formula; symmetry; case; theory; cell spin magnetic moment [μ_B]; maximum local spin moment [μ_B]
CaPbF6; #225; point defect In(Pb), sublattice concentration 1/4; HSE06 hybrid DFT; 1; 0.157